First-principles data

Calculations on a neutral V_O center in Li3MnScTiO6 (space group No. 5) with r2SCAN+U yield a net magnetic moment of the vacancy supercell relative to the pristine supercell of 0.00 μ_B.

With DFT-r2SCAN, we obtain for the (112) surface of BaRhPdInSn (space group No. 129) an E_vac − EF of 3.43 eV.

Calculations on CsTi9N12 (space group No. 12) with a learned potential, on a structure that the potential relaxed and DFT didn't yield a MLIP-relaxed volume (no DFT relaxation) of 13.02 A^3/atom, a MLIP formation energy (MLIP-relaxed structure, no DFT relaxation) of -1.382 eV/atom and a MLIP energy above competing phases (MLIP-relaxed structure, no DFT relaxation) of 104 meV/atom.

With DFT-PBEsol, we obtain for the (001) surface of BaSrScGaSnO3 (space group No. 129) a surface energy σ of 0.60 J m-2.

Calculations on the (10-10) surface of InClF2 (space group No. 154) with band alignment in G0W0 (on r2SCAN's bands) (remark: from the mean of two faces 0.4 eV apart) yield an E_vac − E_VBM at the G0W0 level of 11.18 eV and an EA (G0W0, most stable surface) of 5.57 eV.

Calculations on LaB2C (space group No. 51) with DFT-r2SCAN yield a net magnetic moment μ of 0.00 Bohr magnetons per atom.

With DFT-r2SCAN, we obtain for Ba5Ru8O24(O2)2 (space group C2/m) a cell volume per atom of 15.3 A^3/atom.

Calculations on MgBeSiB5 (space group No. 14) with DFT-r2SCAN yield a formation energy per atom of -0.07 eV/atom.